Calculated properties

NbTaZr$_2$N$_4$ (Pmm2), Sc$_\text{Zr}$ (site 1 of 2), 25% Sc substitution / r2SCAN meta-GGA / density of states within about 0.4 eV of the Fermi level 0.325 states/eV per atom
fcc metallic rhodium / DFT (PBE) / density of states within about 0.4 eV of the Fermi level 1.377 states/eV per atom
Al$_2$Hf$_3$ZrN$_2$ (P3m1), Ga$_\text{Al}$ (next to 6 Al and 6 Hf), 25% Ga substitution / DFT (PBE) / density of states within about 0.4 eV of the Fermi level 0.338 states/eV per atom
Ag3Cu3Sn2 (Pmm2) / rev-vdW-DF2 / density of states within about 0.4 eV of the Fermi level 0.266 states/eV per atom